Computed values

- ScRh2In (P63/mmc): r2SCAN ρ(300 K) for 8 nm × 8 nm wire (r2SCAN, SOC-corrected where applicable) 72.4 micro-ohm cm, electron transport relaxation time τtr at room temperature (Drude model, r2SCAN, incl. any SOC correction) 6.4 fs, phonon-limited resistivity at 77 K from the Ziman formula (r2SCAN, including any spin-orbit correction) 11.46 micro-ohm cm, Drude plasma frequency calculated with r2SCAN 3.61 eV, phonon-limited TCR at room temperature (r2SCAN, including any SOC correction) 0.348 % per K, r2SCAN electrical resistivity anisotropy ratio (max/min, including any SOC correction) 1.18
- Y6Rh5Cu (Cmmm): r2SCAN ρ(300 K) for 8 nm × 8 nm wire (r2SCAN, SOC-corrected where applicable) 28.9 micro-ohm cm, electron transport relaxation time τtr at room temperature (Drude model, r2SCAN, incl. any SOC correction) 20.1 fs, phonon-limited resistivity at 77 K from the Ziman formula (r2SCAN, including any spin-orbit correction) 2.67 micro-ohm cm, r2SCAN plasma energy including any spin-orbit correction 4.15 eV, phonon-limited TCR at room temperature (r2SCAN, including any SOC correction) 0.350 % per K, r2SCAN electrical resistivity anisotropy ratio (max/min, including any SOC correction) 1.17
- YSc2Ti3B12 (P6/mmm), spin-orbit: if heavy: r2SCAN ρ(300 K) for 8 nm × 8 nm wire (r2SCAN, SOC-corrected where applicable) 18.2 micro-ohm cm
- NiZnGa4 (P4/mmm), spin-orbit: if heavy: r2SCAN ρ(300 K) for 8 nm × 8 nm wire (r2SCAN, SOC-corrected where applicable) 19.1 micro-ohm cm
- Y3Ru3Ga (Cmcm): r2SCAN ρ(300 K) for 8 nm × 8 nm wire (r2SCAN, SOC-corrected where applicable) 80.7 micro-ohm cm, electron transport relaxation time τtr at room temperature (Drude model, r2SCAN, incl. any SOC correction) 9.4 fs, resistivity due to phonon scattering at 77 K, calculated with Ziman's formula 13.62 micro-ohm cm, r2SCAN plasma energy including any spin-orbit correction 2.68 eV, phonon-limited TCR at room temperature (r2SCAN, including any SOC correction) 0.350 % per K, r2SCAN electrical resistivity anisotropy ratio (max/min, including any SOC correction) 1.29
- Nb2BAs (P63/mmc), spin-orbit: if heavy: r2SCAN ρ(300 K) for 8 nm × 8 nm wire (r2SCAN, SOC-corrected where applicable) 35.5 micro-ohm cm
- NiCu3Zn2 (Pmmm), spin-orbit: if heavy: r2SCAN ρ(300 K) for 8 nm × 8 nm wire (r2SCAN, SOC-corrected where applicable) 12.6 micro-ohm cm
- Y3SiSe2 (Immm), spin-orbit: if heavy: r2SCAN ρ(300 K) for 8 nm × 8 nm wire (r2SCAN, SOC-corrected where applicable) 31.8 micro-ohm cm
- AlTi4N3 (P63/mmc), spin-orbit: if heavy: r2SCAN ρ(300 K) for 8 nm × 8 nm wire (r2SCAN, SOC-corrected where applicable) 99.8 micro-ohm cm
- Zr3O (P6322): r2SCAN ρ(300 K) for 8 nm × 8 nm wire (r2SCAN, SOC-corrected where applicable) 72.5 micro-ohm cm, electron transport relaxation time τtr at room temperature (Drude model, r2SCAN, incl. any SOC correction) 7.3 fs, resistivity due to phonon scattering at 77 K, calculated with Ziman's formula 16.84 micro-ohm cm, r2SCAN plasma energy including any spin-orbit correction 2.44 eV, phonon-limited TCR at room temperature (r2SCAN, including any SOC correction) 0.369 % per K, r2SCAN electrical resistivity anisotropy ratio (max/min, including any SOC correction) 2.72
- V9ON8 (P-6m2), spin-orbit: if heavy: r2SCAN ρ(300 K) for 8 nm × 8 nm wire (r2SCAN, SOC-corrected where applicable) 28.8 micro-ohm cm
- LiY2AlB8 (Amm2), spin-orbit: if heavy: r2SCAN ρ(300 K) for 8 nm × 8 nm wire (r2SCAN, SOC-corrected where applicable) 14.3 micro-ohm cm
- Nb2GeSi2As (P4mm), spin-orbit: if heavy: r2SCAN ρ(300 K) for 8 nm × 8 nm wire (r2SCAN, SOC-corrected where applicable) 41.6 micro-ohm cm
- Sc3BeB3S (P3m1), spin-orbit: if heavy: r2SCAN ρ(300 K) for 8 nm × 8 nm wire (r2SCAN, SOC-corrected where applicable) 40.1 micro-ohm cm
- Zr3GeO (Cmcm): r2SCAN ρ(300 K) for 8 nm × 8 nm wire (r2SCAN, SOC-corrected where applicable) 47.8 micro-ohm cm, electron transport relaxation time τtr at room temperature (Drude model, r2SCAN, incl. any SOC correction) 13.0 fs, phonon-limited resistivity at 77 K from the Ziman formula (r2SCAN, including any spin-orbit correction) 4.98 micro-ohm cm, r2SCAN plasma energy including any spin-orbit correction 3.01 eV, phonon-limited TCR at room temperature (r2SCAN, including any SOC correction) 0.388 % per K, electrical resistivity anisotropy ratio (max/min) 3.14
- Li2BC (P-6m2), spin-orbit: if heavy: r2SCAN ρ(300 K) for 8 nm × 8 nm wire (r2SCAN, SOC-corrected where applicable) 14.5 micro-ohm cm
- SrLaSe2 (P4/mmm), spin-orbit: if heavy: r2SCAN ρ(300 K) for 8 nm × 8 nm wire (r2SCAN, SOC-corrected where applicable) 41.6 micro-ohm cm
- Nb2BS (P63/mmc), spin-orbit: if heavy: r2SCAN ρ(300 K) for 8 nm × 8 nm wire (r2SCAN, SOC-corrected where applicable) 30.6 micro-ohm cm
- BaCuZn12 (Fm-3c), spin-orbit: if heavy: r2SCAN ρ(300 K) for 8 nm × 8 nm wire (r2SCAN, SOC-corrected where applicable) 58.8 micro-ohm cm
- Na3Sc2Se3 (R-3m), spin-orbit: if heavy: r2SCAN ρ(300 K) for 8 nm × 8 nm wire (r2SCAN, SOC-corrected where applicable) 37.6 micro-ohm cm
- Ti3BeB5 (Pmma): r2SCAN ρ(300 K) for 8 nm × 8 nm wire (r2SCAN, SOC-corrected where applicable) 20.8 micro-ohm cm, electron transport relaxation time τtr at room temperature (Drude model, r2SCAN, incl. any SOC correction) 27.4 fs, phonon-limited resistivity at 77 K from the Ziman formula (r2SCAN, including any spin-orbit correction) 0.25 micro-ohm cm, r2SCAN plasma energy including any spin-orbit correction 4.56 eV, temperature coefficient of resistivity (TCR) due to electron-phonon scattering at room temperature 0.534 % per K, r2SCAN electrical resistivity anisotropy ratio (max/min, including any SOC correction) 1.52
- η-MgZn2: r2SCAN ρ(300 K) for 8 nm × 8 nm wire (r2SCAN, SOC-corrected where applicable) 28.7 micro-ohm cm, electron transport relaxation time τtr at room temperature (Drude model, r2SCAN, incl. any SOC correction) 14.7 fs, phonon-limited resistivity at 77 K from the Ziman formula (r2SCAN, including any spin-orbit correction) 1.90 micro-ohm cm, r2SCAN plasma energy including any spin-orbit correction 5.30 eV, phonon-limited TCR at room temperature (r2SCAN, including any SOC correction) 0.361 % per K, r2SCAN electrical resistivity anisotropy ratio (max/min, including any SOC correction) 1.01
- Y4ZnS3 (Pm-3m), spin-orbit: if heavy: r2SCAN ρ(300 K) for 8 nm × 8 nm wire (r2SCAN, SOC-corrected where applicable) 75.7 micro-ohm cm
- K3Tc4O12 (P4/mmm), spin-orbit: if heavy: r2SCAN ρ(300 K) for 8 nm × 8 nm wire (r2SCAN, SOC-corrected where applicable) 11.6 micro-ohm cm
- Co4AlSi6P (P-43m), spin-orbit: if heavy: r2SCAN ρ(300 K) for 8 nm × 8 nm wire (r2SCAN, SOC-corrected where applicable) 25.3 micro-ohm cm
- L21 ScCu2Al, spin-orbit: if heavy: r2SCAN ρ(300 K) for 8 nm × 8 nm wire (r2SCAN, SOC-corrected where applicable) 22.2 micro-ohm cm
- MgAg3 (P4/mmm), spin-orbit: if heavy: r2SCAN ρ(300 K) for 8 nm × 8 nm wire (r2SCAN, SOC-corrected where applicable) 12.6 micro-ohm cm
- alpha-MoSi2 (I4/mmm): r2SCAN ρ(300 K) for 8 nm × 8 nm wire (r2SCAN, SOC-corrected where applicable) 26.6 micro-ohm cm, electron transport relaxation time τtr at room temperature (Drude model, r2SCAN, incl. any SOC correction) 63.0 fs, phonon-limited resistivity at 77 K from the Ziman formula (r2SCAN, including any spin-orbit correction) 1.03 micro-ohm cm, r2SCAN plasma energy including any spin-orbit correction 2.31 eV, phonon-limited TCR at room temperature (r2SCAN, including any SOC correction) 0.433 % per K, electrical resistivity anisotropy ratio (max/min) 1.44
- Sc2Ti3B10 (P6/mmm), spin-orbit: if heavy: r2SCAN ρ(300 K) for 8 nm × 8 nm wire (r2SCAN, SOC-corrected where applicable) 23.4 micro-ohm cm
- Sc2TiB4N (R-3m): r2SCAN ρ(300 K) for 8 nm × 8 nm wire (r2SCAN, SOC-corrected where applicable) 23.8 micro-ohm cm, electron transport relaxation time τtr at room temperature (Drude model, r2SCAN, incl. any SOC correction) 28.6 fs, phonon-limited resistivity at 77 K from the Ziman formula (r2SCAN, including any spin-orbit correction) 0.35 micro-ohm cm, r2SCAN plasma energy including any spin-orbit correction 3.41 eV, temperature coefficient of resistivity (TCR) due to electron-phonon scattering at room temperature 0.554 % per K, r2SCAN electrical resistivity anisotropy ratio (max/min, including any SOC correction) 4.77
- Zr3BSe2 (P63/mmc), spin-orbit: if heavy: r2SCAN ρ(300 K) for 8 nm × 8 nm wire (r2SCAN, SOC-corrected where applicable) 30.8 micro-ohm cm
- TiBeGe (P63/mmc), spin-orbit: if heavy: r2SCAN ρ(300 K) for 8 nm × 8 nm wire (r2SCAN, SOC-corrected where applicable) 45.2 micro-ohm cm